We ran rev-vdW-DF2 on the reaction Ir(EtCp)(chd)* + O* → Ir(EtCp)* + cyclo[CH(O)CHCH2CH2CHCH]* on Ir(111) precovered with 5.0 O per nm² (1.61 nm² cell, chd: 1,3-cyclohexadiene) (remark: this method missed its lab check on clean surfaces' barriers; an adsorbed state may be short-lived; the barrier may be too high, as the path starts above the reactants' lowest state; a lower path, on which other bonds change too, may exist; the barrier may be too low, as DFT didn't follow the whole path; the path may rise further; only an estimate, as no saddle converged) and found that its activation barrier from the separately adsorbed reactants is 2.47 eV.
We ran RPBE//rev-vdW-DF2 on atomic hydrogen adsorbed on the Si-terminated (10-12) surface of TaSi2 with 7.9 preadsorbed nitrogen atoms per nm² (1.53 nm² of surface per periodic cell) (remark: the same calculation in rev-vdW-DF2 missed its lab check on clean surfaces; the surface itself rearranges; the search may have missed a lower arrangement of the layer; may include a further rebuilding of the surface) and found that its formation energy (against H2(g)) is -1.03 eV and its change in adsorption energy from the clean surface (positive if weaker) is -0.82 eV.
We ran r2SCAN+rVV10 on the reaction O-H* + Ta(OEt)5 → O-Ta(OEt)4* + EtOH (first ligand exchange) on hydroxylated α-Al2O3(0001), with 15.3 bridging OH per nm² (1.37 nm² cell) (remark: this method missed its lab check on barriers; crowded by its periodic images) and found that its activation barrier (from the adsorbed state) is 0.59 eV, its transition-state energy (relative to the separated reactants) is -1.53 eV and its reverse barrier (from the adsorbed products) is 0.58 eV.
When a Ga dangling bond (backed by three N) after Cl addition, near the interface of Si3N4 on the polar faces of Al0.25Ga0.75N (cation-polar (0001) Al0.25Ga0.75N/Si3N4 interface #1, site 0.6 Å into Al0.25Ga0.75N) is calculated with HISS (remark: one site in one model; shallow levels aren't counted; a lower structure may be missing; the passivant also bonds to other atoms; the carrier is trapped on other atoms nearby), the stable charge with the Fermi level at the VBM of Al0.25Ga0.75N is 1 e and the stable charge with the Fermi level at the CBM of Al0.25Ga0.75N is 0.00 e.
When an O atom (bonded to 3 In; 1.58 Å from the defect) at interstitial H (charge +1; as a hydroxyl; nearest metals Ga at 2.3 Å, Ga at 2.6 Å, In at 2.7 Å, Ga at 2.8 Å and In at 3.0 Å) in amorphous indium gallium zinc oxide with an atomic ratio of In:Ga:Zn = 1:2:1 is calculated with r2SCAN (remark: not checked against measurements; a learned potential made the glass; without the cell's charged background, about 0.2 eV higher per unit of positive charge; with the core hole its sign may differ), the initial-state O 1s binding-energy shift (relative to its element's mean in the defect-free film) is -0.33 eV and the initial-state O 1s binding-energy shift (relative to the same atom without the defect) is 0.59 eV.
We ran rev-vdW-DF2 on dissociation of adsorbed SiHF into SiF* and H* on Si-terminated Mo5Si3(110) (remark: this method missed its lab check; the barrier may be too low, as DFT didn't follow the whole path) and found that its activation barrier from the adsorbed reactant is 0.58 eV.
When the band of the antisymmetric deformation of CH3 bonded to N (12 modes per cell) at the reacting site after the step Ge-O-H* + Hf(NMe2)4 → Ge-O-Hf(NMe2)3* + HNMe2 (earlier: GeCl4 binds at O-H and loses Cl as HCl, then H2O replaces the grafted group's Cl with OH, releasing HCl (three times)) on low-cristobalite SiO2(101) (single-silanol coverage: 4.9 nm⁻²) (cell covering 1.6 square nanometres) is calculated with r2SCAN+rVV10 (remark: not checked against measurements; the product may have lower forms), the infrared intensity (per cell, field normal to the surface) is 21 km/mol.
When the H(i)–Na(Mg) complex in rocksalt MgO (charge 0, atom: O with 1 H at 0.97 Å, 5 Mg at 2.09 to 2.29 Å and 1 Na at 2.35 Å, 1.0 Å from the defect) is calculated with r2SCAN, the Bader charge of O (ground state) is -1.48 e and the change in the Bader charge of O (from the perfect crystal) is 0.19 e.
We ran G0W0@ωB97X-D3(BJ)//ωB97X-D3(BJ) on gaseous PH2(CF3) (name: (trifluoromethyl)phosphine) (remark: not checked against measurements) and found that its binding energy of occupied level 8 (counted from the highest, with levels of like energy grouped) is 20.3 eV, its binding energy of occupied level 9 (counted from the highest, with levels of like energy grouped) is 22.0 eV, its binding energy of occupied level 10 (counted from the highest, with levels of like energy grouped) is 24.0 eV, its binding energy of occupied level 11 (counted from the highest, with levels of like energy grouped) is 38.3 eV and its binding energy of occupied level 12 (counted from the highest, with levels of like energy grouped) is 40.8 eV.
We ran optB86b-vdW on a 4-layer stack of MoSe2 in AbA CaC AbA BcB stacking (sites lettered from the bottom, anions in capitals) (remark: not checked against measurements; sensitive to the choice of valence shells) and found that its interlayer binding energy (per interface) is 24.97 meV/Å².
When the V(Si)–Te(Si) complex in 3C-SiC (F-43m) (at the energy minimum of the migration path) is calculated with r2SCAN (remark: a rival form or path lies close; not checked against measurements), the relaxation volume (charge +1, Fermi level at the valence band top) is -1.3 Å³ and the relaxation volume (charge +1, Fermi level at the conduction band bottom) is -1.7 Å³.
When the F(O)–C(O) complex in o-HfO2 (Pca21) (charge 0, spin 1/2, on the O site with 3 Hf at a mean 2.10 Å and the O site with 4 Hf at a mean 2.18 Å, about C1 symmetry, nucleus: O with 4 Hf at 2.14 to 2.25 Å, 2.53 Å from the atom with the most spin) is calculated with DD-PBE0 on HSE06 geometries (remark: this charge is never the stable one; the electron may be partly the host's own; the sign means little, as η is near 1), the quadrupole coupling eQVzz/h of ¹⁷O is 1.05 MHz.
We ran r2SCAN+rVV10 on clean bixbyite Y2O3(111) with 9.3 O/nm² exchanged for S (simulation cell with a 1.94 nm² cross-section parallel to the surface) (remark: a rebuilt layer, which a real surface needn't reach) and found that its shift of the vacuum level from the unmodified surface (against the potential deep in the slab) is 1.55 eV.
We ran harmonic transition-state theory on rev-vdW-DF2 on Al(C2H5)2(Cp)(ads) → Al(C2H5)2(ads) + Cp(ads) on NiAl(110) with Al/Ni termination (remark: this method missed its lab check on barriers; an adsorbate's ring lies on the surface, and has nearly left its metal; no saddle was found on the path) and found that its log10 of the forward rate constant in s⁻¹ (200 °C) is 11.9, its log10 of the forward rate constant in s⁻¹ (300 °C) is 12.2 and its log10 of the forward rate constant in s⁻¹ (400 °C) is 12.5.
When an O atom (bonded to 1 In and 2 Ga; 2.87 Å from the defect) at an O vacancy (charge 0; the missing O was bonded to 3 Ga; nearest metals Ga at 1.5 Å, Ga at 1.6 Å, Ga at 2.3 Å, In at 3.5 Å and Ga at 3.7 Å) in amorphous ternary oxide containing indium and gallium in a mole ratio of 1 to 5 is calculated with r2SCAN (remark: such values missed their lab check; a learned potential made the glass), the quadrupole coupling C_Q of ¹⁷O is 5.40 MHz and the field-gradient asymmetry η is 0.48.
We ran r2SCAN+rVV10 on the point defect Rh(Al) in ordered In0.75Al0.25As (P-43m) (ordered alloy) and found that its distance from the Rh atom to its nearest neighbour, As (charge +2) is 2.37 Å, its displacement of the Rh atom from the lattice site (charge +2) is 0.01 Å, its distance from the Rh atom to its nearest neighbour, As (charge +1) is 2.38 Å and its displacement of the Rh atom from the lattice site (charge +1) is 0.09 Å.
When Cu-site Ti at the Al-terminated θ-CuAl2(001)–BLG coincidence interface (area per solute 1.08 nm², commensurate at 3:20 surface cells, twist angle of 15°, in-plane strains of 3.5% and -0.4% in the graphene) is calculated with rev-vdW-DF2 (remark: not checked against measurements; an idealized interface, with no sites tried inside the graphene; may depend strongly on the coverage), the segregation energy from a substitutional site in bulk CuAl2 (negative if bound) (most stable site) is -0.07 eV.
We ran LAK on r2SCAN geometries on MgZnO2 (Pmc21) with Si on 3.12% of the Mg sites (6.6×10²⁰ cm⁻³) (ordered alloy, periodic array of neutral dopants, at the undoped r2SCAN lattice, no spin-orbit coupling) (remark: not checked against measurements) and found that its computed band gap of the undoped host is 2.854 eV.
We ran r2SCAN+rVV10 on the band of the Ga-O stretch of OH bonded to Ga and In (one mode per cell) at the reacting site before the step O-GaMe2* + H2O → O-GaMe(OH)* + CH4 (earlier: GaMe3 binds at O-H and loses Me as CH4) on amorphous InGaZnO4 with 6.9 OH per nm² (1.2 nm² cell) (remark: such values missed their lab check in r2SCAN+rVV10; one small patch, and a learned potential made the glass; less sure, as it couples to atoms that were held) and found that its harmonic wavenumber is 543 cm-1 and its harmonic wavenumber with D in place of H is 522 cm-1.
We ran r2SCAN+rVV10 with HSE06 band edges on the point defect Pb(Ga) in zincblende GaSb (chemical potentials referenced to the elemental phases) (remark: an unsure finite-size correction; not checked against measurements) and found that its formation energy with Fermi level in mid gap is 1.25 eV and its most stable charge with Fermi level in mid gap is 1 e.
When the nearest metal to an H on metal at an O vacancy holding two H (charge 0) in amorphous indium gallium zinc oxide with an atomic ratio of In:Ga:Zn = 1:3:2 is calculated with r2SCAN ΔSCF (remark: not checked against measurements; a learned potential made the glass; some sites aren't minima in HSE06; some sites include a lasting rearrangement of the glass), the core-level Ga 2p binding-energy shift (relative to its element's mean in the defect-free film, mean over 10 sites where that is Ga) is 0.06 eV, the core-level Ga 2p binding-energy shift (relative to its element's mean in the defect-free film, lowest of 10 sites where that is Ga) is -0.38 eV, the core-level Ga 2p binding-energy shift (relative to its element's mean in the defect-free film, highest of 10 sites where that is Ga) is 0.54 eV and the scatter (1σ) of the core-level Ga 2p binding-energy shift (over 10 sites where that is Ga) is 0.29 eV.
When an Al atom (bonded to 4 O at 1.80 to 1.87 Å; 1.9 Å from the defect's centre; 2.6 Å into the amorphous Al2O3 from the interface) at an O vacancy (charge 0; 1.0 Å into the amorphous Al2O3 from the interface) in a stack of amorphous Al2O3 on β-Ga2O3(-201) is calculated with HSE06 ΔSCF (remark: atoms' shifts narrowly missed their lab check; one small model of the interface; the glass has partly ordered; the frozen core made Al's shifts 12% off in test molecules), the core-level Al 2p binding-energy shift (relative to the mean line inside the amorphous Al2O3 without the defect) is -0.45 eV.
We ran r2SCAN on substitutional Ti at the Al site of the Σ5 (210)[001] symmetric tilt grain boundary in CsCl-type RuAl (1 solute atom per 1.19 nm²) (remark: not checked against measurements; the host has moments that may be an artifact) and found that its Rice-Wang change in the work of separation per solute atom (negative if embrittling) (solute at its most stable site on either fracture surface) is 0.11 eV, its change in the work of separation per area (solute at its most stable site on either fracture surface) is 0.01 J/m² and its free-surface segregation energy from a substitutional site in bulk RuAl (negative if bound) (solute at its most stable site on either fracture surface) is 0.11 eV.
When an isolated Ir atom dissolved in a-SiOC (9% C, no H) (q = +3, midgap Fermi level, mean over the most stable site in each supercell) is calculated with r2SCAN (remark: not checked against measurements; the glass is a bond-switching model), the solution energy (against bulk Ir) is 8.48 eV and the solution energy (against a free Ir atom) is 1.37 eV.